{"compound": "wolframite-type MnMoO4", "space_group": "P2/c", "method": "r2SCAN", "modulus of rigidity (G) [GPa]": 49, "elastic modulus (E) [GPa]": 131}
{"compound": "Tl2Ba2Bi2Mg11F34", "space_group": "P-1", "method": "r2SCAN", "modulus of rigidity (G) [GPa]": 34, "elastic modulus (E) [GPa]": 86}
{"compound": "Ni3PdZn4", "space_group": "I4/mmm", "method": "r2SCAN", "modulus of rigidity (G) [GPa]": 68, "elastic modulus (E) [GPa]": 180}
{"compound": "MgAl3ON3", "space_group": "Pmn2_1", "method": "r2SCAN", "modulus of rigidity (G) [GPa]": 100, "elastic modulus (E) [GPa]": 253}
{"compound": "Na2AgSb2", "space_group": "C2/m", "method": "r2SCAN+rVV10", "modulus of rigidity (G) [GPa]": 15, "elastic modulus (E) [GPa]": 40}
{"compound": "In6Ga4Te25", "space_group": "P4/m", "method": "r2SCAN+rVV10", "modulus of rigidity (G) [GPa]": 18, "elastic modulus (E) [GPa]": 43}
{"compound": "LiSb2S4", "space_group": "Fd-3m", "method": "r2SCAN+rVV10", "modulus of rigidity (G) [GPa]": 11, "elastic modulus (E) [GPa]": 29}
{"compound": "TiSnF6", "space_group": "R-3", "method": "r2SCAN", "modulus of rigidity (G) [GPa]": 9, "elastic modulus (E) [GPa]": 21}